Calculated properties

w-aluminium nitride, point defect K_Al, charge -1, spin 1/2, about Cs symmetry, nucleus: N with 3 Al at 1.88 to 1.91 Å and 1 K at 2.29 Å, with the most spin / r2SCAN on HSE06 geometries / quadrupole coupling eQVzz/h of ¹⁴N 4.64 MHz / net spin on the atom (in its Voronoi cell) 0.743 electrons